Crystal; Symmetry; Case; Theory; Remark; Defect formation energy relative to the lowest-energy H site at the Ru-rich limit where a native defect becomes spontaneous [eV]; Defect formation energy relative to the lowest-energy H site at the Al-rich limit where a native defect becomes spontaneous [eV]; Relative formation energy of H (most stable site = 0) at chemical potentials midway between the two limits [eV]
cubic AlRu; Pm-3m, No. 221; H at a vacancy of Ru near Ru on Al's site; r²SCAN; "not checked against measurements; it's magnetic in only some functionals"; 1.39; 2.34; 1.87